First-principles data

r²SCAN+rVV10 run on InBi₄ [C2/m] finished: bulk over shear modulus = 5.22
r²SCAN + SOC run on Y₂TiAl₃ [R-3m] finished: magnetic anisotropy constant = -0.0091 MJ/m³, magnetic anisotropy energy = -0.0071 meV per magnetic atom
r2SCAN run on Mg₂IrAg₂ [I4/mmm], 193Ir Mössbauer spectrum finished: quadrupole splitting (Ir) = 1.65 mm/s, field gradient Vzz (Ir) = 10.7 ×10²¹ V/m², field gradient's asymmetry (Ir) = 0.00
r²SCAN+rVV10 shifted to the HSE06 gap run on (O₂)ZrF₅ [Cmmm] finished: refractive index at 589 nm = 1.37
r2SCAN run on CoPd₄Au [Pmmm] finished: quadrupole coupling size (Au) = 42.7 MHz, highest NQR line (Au) = 23.7 MHz
r²SCAN + SOC run on HfCrAl [Imma] finished: orbital moments (spins along [0 1 0.02], Cr) = -0.054 μB, orbital moments (spins along [0 −0.03 1], Cr) = -0.054 μB
r²SCAN+rVV10 run on In₃AsP₂ [Cc] finished: rms displacement along one axis at 0 K (In) = 0.041 Å, rms displacement along one axis at 0 K (As) = 0.042 Å, rms displacement along one axis at 0 K (P) = 0.049 Å
r2SCAN run on KAg₂IrF₈ [P2/m] finished: states at Fermi level with spin-orbit coupling = 0.16 per eV per atom
r2SCAN run on La₅AuSn₃ [P6₃/mcm] finished: field gradient Vzz (Au) = -1.98 ×10²¹ V/m², field gradient's asymmetry (Au) = 0.00, quadrupole coupling size (Au) = 26.2 MHz, highest NQR line (Au) = 13.1 MHz
r²SCAN with HSE06 band edges run on Ti₃O₃N₂ [Cmcm], chromium dopant on a titanium site (CrTi), 8f position, fractional coordinates 0, 0.14, 0.55, with the compound's decomposition products as reservoirs finished: formation energy with Fermi level in mid gap = 1.28 eV
r²SCAN+rVV10 run on film of P-62m TaN(11-20) on I4/mmm SrGa₄(112) finished: contact potential = 1.27 eV
r²SCAN + SOC run on Ni₇Pt₃ [Pmm2] finished: magnetic anisotropy constant = 1.01 MJ/m³, magnetic anisotropy energy = 0.11 meV per magnetic atom, magnetic anisotropy field = 4.0 T, magnetic hardness parameter = 1.78, bound on the energy product = 80 kJ/m³
G₀W₀@r²SCAN run on LaVO4 [P21/c], on the r2SCAN structure finished: calculated least direct gap = 5.59 eV
r2SCAN run on Ba₈Ag₂Ga [Cm] finished: field gradient Vzz (Ag) = -6.23 ×10²¹ V/m², field gradient's asymmetry (Ag) = 0.43, field gradient Vzz (Ga) = 3.94 ×10²¹ V/m², field gradient's asymmetry (Ga) = 0.16, quadrupole coupling size (Ga) = 16.3 MHz, highest NQR line (Ga) = 8.18 MHz
r2SCAN run on BaSi₇P₁₀ [P1] finished: rms displacement at 298 K (P, a) = 0.087 Å, rms displacement at 298 K (P, b) = 0.084 Å, rms displacement at 298 K (P, c) = 0.084 Å
r²SCAN+rVV10 and r²SCAN run on CaGeTe₂ [Pm] finished: hole polaron mass = 0.69 m_e